DFT results

Calculations on tetragonal TmPd2Si2 [I4/mmm] with GGA-PBEsol yield a calculated bandgap of 0.00 eV.
With HISS, we obtain for monoclinic TiCr2TeS5 [Cm] a calculated bandgap of 0.00 eV.
With HSE12s, we obtain for the (100) face of orthorhombic LaRhSn2 [Cmcm] (6.8 Å film) a calculated bandgap of 0.00 eV.
With HISS, we obtain for the (10-10) face of hexagonal CoPt2 [P-62m] (6.3 Å film) a calculated bandgap of 0.00 eV.
With r²SCAN, we obtain for trigonal Sr3TiAl2O9 [P-3m1] a calculated bandgap of 0.00 eV.
Calculations on the (110) face of tetragonal Al4Si [I4/m] (13.2 Å film) with HSE yield a calculated bandgap of 0.00 eV.
Calculations on the (100) surface of Ag2CuPS4 [I-4] (11.1 Å film) with HSE yield a calculated bandgap of 2.78 eV.
Calculations on the (100) face of orthorhombic ordered In0.4Ga0.6As0.4Sb0.6 [Imm2] (6.5 Å film) with HSE yield a calculated bandgap of 0.42 eV.
With HSE, we obtain for the (100) face of monoclinic TaMo [C2/m] (7.9 Å film) a calculated bandgap of 0.00 eV.
Calculations on a (110)-oriented film of WRh (about 8 Å thick ({100} on the underlying cubic axes), with Ir for the outermost Rh) with rMGGAC yield a calculated bandgap of 0.00 eV.
Calculations on monoclinic ordered ZrSn0.25Si0.25Ge0.5 [Cm] with MS0 yield a calculated bandgap of 0.00 eV.
With HSE, we obtain for HPbOI [Pnma] a calculated bandgap of 3.70 eV.
With TASK, we obtain for the (010) face of monoclinic MgBe2Se3 [Cc] (17.3 Å film) a calculated bandgap of 4.14 eV.
With HSE, we obtain for the (100) face of tetragonal BaAu2SnSb [I-4m2] (9.4 Å film) a calculated bandgap of 0.00 eV.
With HISS, we obtain for the (110) face of cubic TiVMoCo [F-43m] (6.3 Å film) a calculated bandgap of 0.00 eV.
With SCAN+rVV10, we obtain for the (11-20) surface of Ga4AlN2P3 [R3m] (3.6 Å film) a calculated bandgap of 2.64 eV.